[PET-OMAD-S+D3(BJ) (machine-learned potential)] antimonyl bromide (P4/nmm), biaxial ε_∥ = +3%, (001) plane (remark: doubtful: it relaxed to a cell whose proportions differ from the given one's by over 8%): volume = 18.7 Å³ per atom